Computed values

HgCd2STe2 in P3m1, no. 156 by PET-OMat-S (machine-learned potential) => polycrystalline shear modulus in the Voigt-Reuss-Hill approximation 14.07 GPa, isotropic Young's modulus in the Voigt–Reuss–Hill (VRH) scheme 37.56 GPa, elastic constant C11 59.40 GPa, elastic constant C12 27.43 GPa, elastic constant C13 25.09 GPa, elastic constant C33 66.49 GPa
TiWSiN in Pmm2, no. 25 by PET-MAD-S 1.6 (machine-learned potential) => polycrystalline shear modulus in the Voigt-Reuss-Hill approximation 127.1 GPa, isotropic Young's modulus in the Voigt–Reuss–Hill (VRH) scheme 320.2 GPa, Poisson's ratio from the Hill-averaged bulk and shear moduli 0.260, longitudinal acoustic velocity (polycrystalline average) 6.628 km s⁻¹, vt (polycrystal) 3.774 km s⁻¹, Debye temperature derived from elastic moduli 534.7 K
InHfSc2C in P4/mmm, no. 123 by PET-OMAD-S (machine-learned potential) => polycrystalline shear modulus in the Voigt-Reuss-Hill approximation 85.00 GPa, isotropic Young's modulus in the Voigt–Reuss–Hill (VRH) scheme 203.7 GPa, elastic constant C11 228.3 GPa, elastic constant C12 43.18 GPa, elastic constant C13 47.54 GPa, elastic constant C33 284.6 GPa
L12 PdNi3 in Pm-3m, no. 221 by SevenNet-0 (machine-learned potential) => polycrystalline shear modulus in the Voigt-Reuss-Hill approximation 55.36 GPa, isotropic Young's modulus in the Voigt–Reuss–Hill (VRH) scheme 150.7 GPa, elastic constant C11 214.9 GPa, elastic constant C12 164.4 GPa, elastic constant C44 92.96 GPa, Poisson's ratio from the Hill-averaged bulk and shear moduli 0.361
SrCu2P in I-4m2 by PET-OMat-S (machine-learned potential) => polycrystalline shear modulus in the Voigt-Reuss-Hill approximation 31.55 GPa, isotropic Young's modulus in the Voigt–Reuss–Hill (VRH) scheme 81.23 GPa, elastic constant C11 131.3 GPa, elastic constant C12 34.35 GPa, elastic constant C13 31.10 GPa, elastic constant C33 118.3 GPa
PdZrSi in Pnma, no. 62 by DFT (r2SCAN) => polycrystalline shear modulus in the Voigt-Reuss-Hill approximation 97.95 GPa, isotropic Young's modulus in the Voigt–Reuss–Hill (VRH) scheme 246.9 GPa, Poisson's ratio from the Hill-averaged bulk and shear moduli 0.260, longitudinal acoustic velocity (polycrystalline average) 6.305 km s⁻¹, vt (polycrystal) 3.589 km s⁻¹, Debye temperature derived from elastic moduli 467.2 K
Bi8Te9S3 in Pm by PET-OMAD-S+D3(BJ) (machine-learned potential) => polycrystalline shear modulus in the Voigt-Reuss-Hill approximation 12.99 GPa, isotropic Young's modulus in the Voigt–Reuss–Hill (VRH) scheme 34.07 GPa, highest phonon frequency at q = 0 for the cell used in the calculation 231.3 cm-1, mixing enthalpy with respect to Pnma Bi2S3 and Pnma Bi2Te3 37.65 meV/atom, Poisson's ratio from the Hill-averaged bulk and shear moduli 0.311
Sn4CuNi in P4/mmm, no. 123 by SevenNet-0 (machine-learned potential) => polycrystalline shear modulus in the Voigt-Reuss-Hill approximation 13.48 GPa, isotropic Young's modulus in the Voigt–Reuss–Hill (VRH) scheme 37.73 GPa, elastic constant C11 82.55 GPa, elastic constant C12 59.12 GPa, elastic constant C13 48.93 GPa, elastic constant C33 85.82 GPa
Ni5CoNb2 in C222, no. 21 by MACE-MPA-0 (machine-learned potential) => polycrystalline shear modulus in the Voigt-Reuss-Hill approximation 105.3 GPa, isotropic Young's modulus in the Voigt–Reuss–Hill (VRH) scheme 273.2 GPa, highest phonon frequency at q = 0 for the cell used in the calculation 244.6 cm-1, mixing enthalpy with respect to I4/mmm NbCo3 and I4/mmm NbNi3 -0.388 meV/atom, Poisson's ratio from the Hill-averaged bulk and shear moduli 0.297, longitudinal acoustic velocity (polycrystalline average) 6.391 km s⁻¹
GaTi2Hf in P4/mmm, no. 123 by PET-MAD-S 1.6 (machine-learned potential) => polycrystalline shear modulus in the Voigt-Reuss-Hill approximation 45.85 GPa, isotropic Young's modulus in the Voigt–Reuss–Hill (VRH) scheme 119.2 GPa, elastic constant C11 137.5 GPa, elastic constant C12 87.10 GPa, elastic constant C13 78.96 GPa, elastic constant C33 131.6 GPa
Rb3LuCl6 in R-3 by WC => polycrystalline shear modulus in the Voigt-Reuss-Hill approximation 3.04 GPa, isotropic Young's modulus in the Voigt–Reuss–Hill (VRH) scheme 8.56 GPa, elastic constant C11 28.67 GPa, elastic constant C12 16.95 GPa, elastic constant C13 9.59 GPa
Ba5SeS3Te in Cm, no. 8 by PET-MAD-S 1.6 (machine-learned potential) => polycrystalline shear modulus in the Voigt-Reuss-Hill approximation 24.37 GPa, isotropic Young's modulus in the Voigt–Reuss–Hill (VRH) scheme 60.79 GPa, Poisson's ratio from the Hill-averaged bulk and shear moduli 0.247, longitudinal acoustic velocity (polycrystalline average) 3.974 km s⁻¹, vt (polycrystal) 2.303 km s⁻¹, Debye temperature derived from elastic moduli 231.0 K